DFT results

Compound, Symmetry, Functional, Result
epsilon-ferric oxide, -, r2SCAN+U, one-dimensional r.m.s. amplitude of vibration of iron atoms at 298 K 0.069 Å; one-dimensional r.m.s. amplitude of vibration of oxygen atoms at 298 K 0.079 Å
Rb3KTl4Cl8, R-3m, r2SCAN+rVV10, one-dimensional r.m.s. amplitude of vibration of rubidium atoms at 298 K 0.175 Å; one-dimensional r.m.s. amplitude of vibration of potassium atoms at 298 K 0.176 Å; one-dimensional r.m.s. amplitude of vibration of thallium atoms at 298 K 0.182 Å; one-dimensional r.m.s. amplitude of vibration of chlorine atoms at 298 K 0.187 Å
SrOs2P2, I4/mmm, r²SCAN, one-dimensional r.m.s. amplitude of vibration of strontium atoms at 298 K 0.098 Å; one-dimensional r.m.s. amplitude of vibration of osmium atoms at 298 K 0.073 Å; one-dimensional r.m.s. amplitude of vibration of phosphorus atoms at 298 K 0.078 Å
melilite-type strontium zinc silicate, -, r²SCAN, one-dimensional r.m.s. amplitude of vibration of strontium atoms at 298 K 0.088 Å; one-dimensional r.m.s. amplitude of vibration of zinc atoms at 298 K 0.081 Å; one-dimensional r.m.s. amplitude of vibration of silicon atoms at 298 K 0.071 Å; one-dimensional r.m.s. amplitude of vibration of oxygen atoms at 298 K 0.094 Å
scandium bromide, R-3, r2SCAN+rVV10, one-dimensional r.m.s. amplitude of vibration of scandium atoms at 298 K 0.132 Å; one-dimensional r.m.s. amplitude of vibration of bromine atoms at 298 K 0.147 Å
hexagonal dysprosium hydroxide, -, r²SCAN, one-dimensional r.m.s. amplitude of vibration of dysprosium atoms at 298 K 0.075 Å; one-dimensional r.m.s. amplitude of vibration of oxygen atoms at 298 K 0.094 Å; one-dimensional r.m.s. amplitude of vibration of hydrogen atoms at 298 K 0.186 Å
Cs2Zn3O4, Ibam, r²SCAN, one-dimensional r.m.s. amplitude of vibration of cesium atoms at 298 K 0.138 Å; one-dimensional r.m.s. amplitude of vibration of zinc atoms at 298 K 0.099 Å; one-dimensional r.m.s. amplitude of vibration of oxygen atoms at 298 K 0.103 Å
Sm2OSeF2, P63/m, r²SCAN, one-dimensional r.m.s. amplitude of vibration of samarium atoms at 298 K 0.069 Å; one-dimensional r.m.s. amplitude of vibration of oxygen atoms at 298 K 0.076 Å; one-dimensional r.m.s. amplitude of vibration of selenium atoms at 298 K 0.080 Å; one-dimensional r.m.s. amplitude of vibration of fluorine atoms at 298 K 0.089 Å
K2Li3FeO4, P21/c, r2SCAN+U, one-dimensional r.m.s. amplitude of vibration of potassium atoms at 298 K 0.120 Å; one-dimensional r.m.s. amplitude of vibration of lithium atoms at 298 K 0.108 Å; one-dimensional r.m.s. amplitude of vibration of iron atoms at 298 K 0.077 Å; one-dimensional r.m.s. amplitude of vibration of oxygen atoms at 298 K 0.096 Å
low-temperature Ru2Ge3, -, r²SCAN, one-dimensional r.m.s. amplitude of vibration of ruthenium atoms at 298 K 0.055 Å; one-dimensional r.m.s. amplitude of vibration of germanium atoms at 298 K 0.077 Å
gadolinium disulfide, P21/c, r²SCAN, one-dimensional r.m.s. amplitude of vibration of gadolinium atoms at 298 K 0.083 Å; one-dimensional r.m.s. amplitude of vibration of sulfur atoms at 298 K 0.087 Å
κ-gallium oxide, -, r²SCAN, one-dimensional r.m.s. amplitude of vibration of gallium atoms at 298 K 0.066 Å; one-dimensional r.m.s. amplitude of vibration of oxygen atoms at 298 K 0.075 Å
K3NdAs2S8, C2/c, r2SCAN+rVV10, one-dimensional r.m.s. amplitude of vibration of potassium atoms at 298 K 0.222 Å; one-dimensional r.m.s. amplitude of vibration of neodymium atoms at 298 K 0.118 Å; one-dimensional r.m.s. amplitude of vibration of arsenic atoms at 298 K 0.125 Å; one-dimensional r.m.s. amplitude of vibration of sulfur atoms at 298 K 0.147 Å
C2H12ClNNa2O8P2, P21/m, r2SCAN+rVV10, one-dimensional r.m.s. amplitude of vibration of chlorine atoms at 298 K 0.141 Å
cubic copper oxyselenite, -, r²SCAN, one-dimensional r.m.s. amplitude of vibration of copper atoms at 298 K 0.093 Å; one-dimensional r.m.s. amplitude of vibration of selenium atoms at 298 K 0.091 Å; one-dimensional r.m.s. amplitude of vibration of oxygen atoms at 298 K 0.119 Å
La2ZnRuO6, R-3, r²SCAN, one-dimensional r.m.s. amplitude of vibration of lanthanum atoms at 298 K 0.083 Å; one-dimensional r.m.s. amplitude of vibration of zinc atoms at 298 K 0.074 Å; one-dimensional r.m.s. amplitude of vibration of ruthenium atoms at 298 K 0.060 Å; one-dimensional r.m.s. amplitude of vibration of oxygen atoms at 298 K 0.101 Å
GdLu3S6, P21/m, r²SCAN, one-dimensional r.m.s. amplitude of vibration of gadolinium atoms at 298 K 0.082 Å; one-dimensional r.m.s. amplitude of vibration of lutetium atoms at 298 K 0.083 Å; one-dimensional r.m.s. amplitude of vibration of sulfur atoms at 298 K 0.084 Å
MgZnS2, P3m1, r²SCAN, one-dimensional r.m.s. amplitude of vibration of magnesium atoms at 298 K 0.109 Å; one-dimensional r.m.s. amplitude of vibration of zinc atoms at 298 K 0.109 Å; one-dimensional r.m.s. amplitude of vibration of sulfur atoms at 298 K 0.099 Å
CoRu3, P-6m2, r²SCAN, one-dimensional r.m.s. amplitude of vibration of cobalt atoms at 298 K 0.072 Å; one-dimensional r.m.s. amplitude of vibration of ruthenium atoms at 298 K 0.050 Å
Na2FeF5, C2/c, r2SCAN+U, one-dimensional r.m.s. amplitude of vibration of sodium atoms at 298 K 0.132 Å; one-dimensional r.m.s. amplitude of vibration of iron atoms at 298 K 0.099 Å; one-dimensional r.m.s. amplitude of vibration of fluorine atoms at 298 K 0.139 Å
Ca2BiInO6, R-3, r²SCAN, one-dimensional r.m.s. amplitude of vibration of calcium atoms at 298 K 0.102 Å; one-dimensional r.m.s. amplitude of vibration of bismuth atoms at 298 K 0.062 Å; one-dimensional r.m.s. amplitude of vibration of indium atoms at 298 K 0.066 Å; one-dimensional r.m.s. amplitude of vibration of oxygen atoms at 298 K 0.102 Å
AgIn3P2Te2, P-4m2, r2SCAN+rVV10, one-dimensional r.m.s. amplitude of vibration of silver atoms at 298 K 0.201 Å; one-dimensional r.m.s. amplitude of vibration of indium atoms at 298 K 0.115 Å; one-dimensional r.m.s. amplitude of vibration of phosphorus atoms at 298 K 0.104 Å; one-dimensional r.m.s. amplitude of vibration of tellurium atoms at 298 K 0.139 Å
K2CdSn, Cmcm, r²SCAN, one-dimensional r.m.s. amplitude of vibration of potassium atoms at 298 K 0.192 Å; one-dimensional r.m.s. amplitude of vibration of cadmium atoms at 298 K 0.168 Å; one-dimensional r.m.s. amplitude of vibration of tin atoms at 298 K 0.154 Å
half-Heusler ZrRuSb, -, r²SCAN, one-dimensional r.m.s. amplitude of vibration of zirconium atoms at 298 K 0.085 Å; one-dimensional r.m.s. amplitude of vibration of ruthenium atoms at 298 K 0.078 Å; one-dimensional r.m.s. amplitude of vibration of antimony atoms at 298 K 0.077 Å
hafnium, P63/mmc, r²SCAN, one-dimensional r.m.s. amplitude of vibration of hafnium atoms at 298 K 0.080 Å
SrMnOSe, P21/m, r²SCAN, one-dimensional r.m.s. amplitude of vibration of strontium atoms at 298 K 0.115 Å; one-dimensional r.m.s. amplitude of vibration of manganese atoms at 298 K 0.116 Å; one-dimensional r.m.s. amplitude of vibration of oxygen atoms at 298 K 0.115 Å; one-dimensional r.m.s. amplitude of vibration of selenium atoms at 298 K 0.119 Å
CuMgO2, I41/amd, r²SCAN, one-dimensional r.m.s. amplitude of vibration of copper atoms at 298 K 0.070 Å; one-dimensional r.m.s. amplitude of vibration of magnesium atoms at 298 K 0.069 Å; one-dimensional r.m.s. amplitude of vibration of oxygen atoms at 298 K 0.072 Å
Ag7ScF12, R-3, r²SCAN, one-dimensional r.m.s. amplitude of vibration of silver atoms at 298 K 0.147 Å; one-dimensional r.m.s. amplitude of vibration of scandium atoms at 298 K 0.120 Å; one-dimensional r.m.s. amplitude of vibration of fluorine atoms at 298 K 0.180 Å
SrYAgTe2S, Cmcm, r2SCAN+rVV10, one-dimensional r.m.s. amplitude of vibration of silver atoms at 298 K 0.123 Å; one-dimensional r.m.s. amplitude of vibration of strontium atoms at 298 K 0.110 Å; one-dimensional r.m.s. amplitude of vibration of yttrium atoms at 298 K 0.095 Å; one-dimensional r.m.s. amplitude of vibration of tellurium atoms at 298 K 0.096 Å; one-dimensional r.m.s. amplitude of vibration of sulfur atoms at 298 K 0.098 Å
CuMnHfS4, Imma, r²SCAN, one-dimensional r.m.s. amplitude of vibration of copper atoms at 298 K 0.107 Å; one-dimensional r.m.s. amplitude of vibration of manganese atoms at 298 K 0.096 Å; one-dimensional r.m.s. amplitude of vibration of hafnium atoms at 298 K 0.096 Å; one-dimensional r.m.s. amplitude of vibration of sulfur atoms at 298 K 0.091 Å
trigonal yttrium oxysulfide, -, r²SCAN, one-dimensional r.m.s. amplitude of vibration of yttrium atoms at 298 K 0.064 Å; one-dimensional r.m.s. amplitude of vibration of oxygen atoms at 298 K 0.074 Å; one-dimensional r.m.s. amplitude of vibration of sulfur atoms at 298 K 0.074 Å
CsCl-type zirconium cobalt, -, r²SCAN, one-dimensional r.m.s. amplitude of vibration of zirconium atoms at 298 K 0.068 Å; one-dimensional r.m.s. amplitude of vibration of cobalt atoms at 298 K 0.078 Å